Simulation summary

When Al8Mo3 (C2/m) (stoichiometric crystal, cell with β = 101°) is calculated with PBEsol + transition-state theory with r2SCAN vibrations (remark: the same calculation in r2SCAN missed its lab check on diffusion in compounds; a lower path may exist), the Ea(Df.u., ∥ c, 300 °C) for net transport of whole formula units, non-tracer is 5.01 eV, the log10 of the mass-transport (not tracer) diffusion coefficient of whole formula units in cm²/s at 100 °C along the c axis is -67.2, the log10 of the mass-transport (not tracer) diffusion coefficient of whole formula units in cm²/s at 300 °C along the c axis is -43.7 and the log10 of the mass-transport (not tracer) diffusion coefficient of whole formula units in cm²/s at 400 °C along the c axis is -37.2. We ran HSE06 on Ni on In's site in wurtzite InN (P63mc) (remark: an unsure finite-size correction; less sure for a partly filled d or f shell; a charge may not be stable; this method missed its lab check) and found that its transition level (3+/0) above Ev is 0.18 eV and its transition level (3+/0) below Ec is 0.50 eV. We ran transition-state theory on optB88-vdW//r2SCAN+rVV10 on tricarbonyl(trimethylenemethane)ruthenium adsorbed on a-Al2O3 with a surface OH coverage of 7.2 per nm² (1.11 nm² cell, gas at 10 Pa) (remark: not checked against measurements; one patch of a glass that a learned potential made; the slab has a lower form) and found that its log10 θeq of the intact molecule at 250 °C, neglecting reactions is -5.6. We ran r2SCAN-D4//ωB97X-D3(BJ) on the gas-phase dissociative ionization e⁻ + MoO2Cl(OMe) → MoO2Cl + OCH3⁺ (rearranged) + 2 e⁻ (remark: not checked against measurements) and found that its reaction threshold energy from thermochemistry at 0 K is 11.61 eV. We ran r²SCAN on interstitially incorporated Mo in amorphous TiO2 (charge +3, mean over cells' lowest sites) (remark: this method missed its lab check; a learned potential made the glass) and found that its shortest interatomic distance from Mo is 2.02 Å. When CrCl2⁺ formation from gas-phase CrCl3 (e⁻ + CrCl3 → CrCl2⁺ + Cl + 2e⁻) is calculated with ωB97M-V//ωB97X-D3(BJ) (remark: not checked against measurements), the reaction threshold energy from thermochemistry at 0 K is 12.64 eV. We ran PBE0-D3(BJ)/SMD//B3LYP-D4 on the rupture of the Si–F bond in Si(OH)3-F by hydrolysis in aqueous medium with H3PO4 as promoter (3 further explicit waters, etchant at 1 mol/L, associative path) (remark: this method missed its lab check; the change with temperature is unreliable) and found that its log10 of the reaction rate per bond in 1/s from the Eyring equation at 80 °C with 1 M etchant is 0.5 and its log10 of the reaction rate per bond in 1/s from the Eyring equation at 160 °C with 1 M etchant is 0.7. We ran r2SCAN+rVV10 on a Cl atom (in Cl3Hf; bonded to Hf; one of 2 alike) of the adsorbed product of the step HfCl4 → HfCl3* + Cl* on adsorbate-free Co (0001) facet (coverage 1.19 per nm²) (remark: the product may have lower forms) and found that its bonded Cl–Hf distance is 2.35 Å and its height z (z = 0 at the top heavy atom of the adsorbate-free surface) is 3.0 Å.